Crystal, Symmetry, Case, Functional, Remark, Result
rhombohedral Al2AsSb, #160, -, PET-MAD-S 1.6 (machine-learned potential), without LO-TO splitting, top optical phonon 368 cm-1
rhombohedral MgHfO3 (magnesium hafnate), #161, -, LDA, -, calculated band gap 5.03 eV
monoclinic YGaAlN3, #9, -, GGA-PBEsol, -, volume 12.7 Å³/atom
tetragonal Zn2SSe, #115, -, B3LYP, -, calculated band gap 3.17 eV
NbMo2S3Se3, -, "atomically thin sheet, isotropic in-plane strain of +2%", GFN1-xTB (tight binding), -, calculated band gap 0.00 eV
monoclinic Ti8Si5Ge3, #10, -, GGA-PBEsol, -, shortest distance from Ti to its first shell of neighbours 2.572 Å; longest distance from Ti to its first shell of neighbours 3.013 Å
Pb3Ti2SnO9, P4/mmm, at 6 GPa, r²SCAN, -, mean electron mass 0.73 m_e
CaTiCo10, P6/mmm, -1.5% biaxial strain in the (0001) plane, GGA-PBE, doubtful, lattice constant a 4.702 Å; lattice constant c 8.040 Å; density 7.306 g/cm³; mean distance to the nearest neighbour 2.436 Å; shortest distance from Ca to its first shell of neighbours 2.715 Å; longest distance from Ca to its first shell of neighbours 2.715 Å
tetragonal La2CdSiO6, #123, -, GGA-PBEsol, -, density 6.826 g/cm³; mean distance to the nearest neighbour 2.048 Å; lattice constant a 4.020 Å; lattice constant c 7.743 Å; mean distance from the Cd site to its 4 nearest neighbours 2.010 Å
InTe (indium(II) telluride), -, atomically thin sheet, AM05, -, electron affinity 3.81 eV
trigonal Al3AsSb2, #156, "(10-10) biaxial strain, ε = -1%", GGA-PBEsol, -, lowest optical phonon at the zone centre (negative if imaginary) 42.40 cm⁻¹
orthorhombic ZrVSi2, #71, -, vdW-DF-cx, doubtful: it includes the strain energy of another functional's geometry, energy of formation -0.38 eV/atom
monoclinic FeNiO2, #12, "(100) biaxial strain, ε = -1%", revPBE, -, "largest spin moment on one atom 3.512 μB; energy relative to the unstrained cell 0.822 meV/atom; mean in-plane stress, positive in tension -1.800 GPa"
MoSSe, P-6m2, P-6m2 order with 30% unlike pairs, r2SCAN+D3(BJ), -, energy relative to the P-6m2 order with 35% unlike pairs 1.579 meV/atom
monoclinic Co4B3, #15, under 5 GPa pressure, CHGNet 0.3.0 (machine-learned potential), -, volume 8.2 Å³/atom
trigonal GaY3N4, #156, -, GGA-PBE, -, density 4.902 g/cm³; mean distance to the nearest neighbour 2.162 Å; lattice constant a 3.764 Å; lattice constant c 10.84 Å; mean distance from the Y site to its 4 nearest neighbours 2.256 Å